First-principles data

## GaCr3C (Pm-3m), j: 0.55, double counting: fixed, bands: pbesol, kelvin: 600
PBEsol+DMFT at 600 K with J = 0.55 eV and a fixed double counting, paramagnetic results
band gap of the paramagnetic state from DMFT: 0.0 eV
ratio of the DMFT effective mass to the band mass: 1.64
Sommerfeld parameter γ per f.u. in dynamical mean-field theory (DMFT): 24.3 mJ/(mol K²)
largest screened local moment along one axis from paramagnetic DMFT: 0.68 μ_B
largest equal-time local moment along one axis in DMFT: 2.05 μ_B